Simulation summary

AgSiF₆ (P1̄, triclinic); r²SCAN; average electron effective mass 18.00 m₀
Cs$_{2}$ZnCrS$_{4}$ (Fddd, orthorhombic); r2SCAN+rVV10; average electron effective mass 6.70 m₀
Rb$_{2}$ZrBr$_{4}$Cl$_{2}$ (I4/mmm, tetragonal); r2SCAN+rVV10; average electron effective mass 1.70 m₀
RbF$_{2}$ (I4/mmm, tetragonal); r²SCAN; average electron effective mass 13.00 m₀
Ba$_{2}$LaNbO$_{6}$ (R$\bar{3}$, rhombohedral); r²SCAN; average electron effective mass 0.91 m₀
sanguite (KCuCl$_{3}$); r2SCAN+rVV10; average electron effective mass 7.10 m₀
TmWO$_{4}$Cl (P$\bar{1}$, triclinic); r²SCAN; average electron effective mass 1.70 m₀
Rb2Yb2BiP (P4mm); r2SCAN+rVV10; average electron effective mass 0.72 m₀
LiGd$_{2}$FeO$_{6}$ (R$\bar{3}$, rhombohedral); r2SCAN+U; average electron effective mass 4.30 m₀
RbK3Mg2Ge2 (Pm); r²SCAN; average electron effective mass 0.14 m₀
CsBiVI$_{6}$ (P312, trigonal); r2SCAN+U+rVV10; average electron effective mass 2.30 m₀
FeAlO(PO$_{4}$) (P2$_{1}$/c, monoclinic); r2SCAN+U; average electron effective mass 1.10 m₀
Sr$_{2}$CaIrO$_{6}$ (I4/m, tetragonal); r²SCAN; average electron effective mass 0.84 m₀
LiZrPdTl (F$\bar{4}$3m, cubic); r²SCAN; average electron effective mass 0.86 m₀
Na$_{2}$CrH$_{5}$ (Pnma, orthorhombic); r²SCAN; average electron effective mass 2.60 m₀
Ca(OH)At (C2/m, monoclinic); r²SCAN; average electron effective mass 0.27 m₀
Rb$_{2}$LiGaF$_{6}$ (R$\bar{3}$m, rhombohedral); r²SCAN; average electron effective mass 0.61 m₀
CuV$_{2}$F$_{12}$ (P$\bar{1}$, triclinic); r2SCAN+rVV10; average electron effective mass 14.00 m₀
LaNCl$_{3}$ (P$\bar{1}$, triclinic); r2SCAN+rVV10; average electron effective mass 5.90 m₀
Tl3VS4 (I-43m); r2SCAN+rVV10; average electron effective mass 2.00 m₀
SrRuO$_{4}$ (I4$_{1}$/a, tetragonal); r²SCAN; average electron effective mass 4.30 m₀
CuZnPtO$_{4}$ (Imma, orthorhombic); r²SCAN; average electron effective mass 2.00 m₀
BaSr$_{2}$(PO$_{4}$)$_{2}$ (R$\bar{3}$m, rhombohedral); r²SCAN; average electron effective mass 1.20 m₀
CsAu$_{3}$S$_{2}$ (P$\bar{3}$m1, trigonal); r2SCAN+rVV10; average electron effective mass 0.37 m₀